Computed values

Within r2SCAN meta-GGA, a dilute Bi solute in cubic FeCo10B3 (space group Fm-3m) is found to have a heat of solution of Bi of 1.50 eV, a heat of solution of Bi at saturation of 1.50 eV and a change of volume by one atom of Bi of 9.7 Å³.